DFT results

Calculations on an O atom (bonded to 3 Ga at 1.88 to 1.97 Å; 4.8 Å from the defect's centre; 1.4 Å into the β-Ga2O3 from the interface) at an O vacancy (charge 0; 6.0 Å into the β-Ga2O3 from the interface) in a stack of amorphous Al₂O₃ film on a β-Ga₂O₃(2̄01) substrate with HSE06 (remark: one small model of the interface; the glass has partly ordered) yield an oxygen partial atomic charge (IAO scheme, ground state) of -0.77 e.
Calculations on an O atom (bonded to 1 Si at 1.63 Å and 1 Hf at 1.96 Å with an angle of 128°; 4.2 Å from the defect's centre; 2.0 Å into the amorphous SiO2 from the SiO2/HfO2 interface nearest the channel's upper face) at a Si dangling bond (backed by two Si and one Ge) with added Cl (charge 0; 0.5 Å into the amorphous SiO2 from the Si0.75Ge0.25/SiO2 interface at the channel's upper face) in a stack of HfO₂/SiO₂ gate stack on Si₀.₇₅Ge₀.₂₅(001) biaxially strained to Si with HSE06 (remark: one small model of the interface; the alloy is an ordered stand-in) yield an oxygen partial atomic charge (IAO scheme, ground state) of -0.83 e.
Calculations on an O atom (bonded to 1 Ga at 1.84 Å, 1 Zn at 1.96 Å and 1 In at 2.05 Å; 1.5 Å from the defect's centre; 5.9 Å into the amorphous In3GaZn2O8 from the interface) at an O vacancy (charge 0; 6.8 Å into the amorphous In3GaZn2O8 from the interface) in a stack of a-Al₂O₃-coated a-In₃GaZn₂O₈ with HSE06 (remark: one small model of the interface; includes a wider rearrangement of the stack; atoms move off their sites) yield an oxygen partial atomic charge (IAO scheme, ground state) of -0.97 e.
Calculations on an O atom (bonded to 2 Si at 1.61 Å with an angle of 139°; 5.4 Å into the amorphous SiO2 from the interface) in a stack of SiO2 on 3C-SiC(001) with HSE06 (remark: one small model of the interface) yield an oxygen partial atomic charge (IAO scheme, ground state) of -0.94 e.